Calculated properties

Task: estimate the r2SCAN+rVV10//rev-vdW-DF2 result for the overall ALD reaction Ru(PF₃)₅(g) + 15 H₂(g) → Ru(s) + 5 PH₃(g) + 15 HF(g) (remark: this method missed its lab check, putting depositions too far uphill).
Answer: reaction energy (electronic) 10.50 eV, ΔG_rxn (200 °C, each gas at 1 bar) 7.05 eV, ΔG_rxn (300 °C, each gas at 1 bar) 6.14 eV and ΔG_rxn (400 °C, each gas at 1 bar) 5.26 eV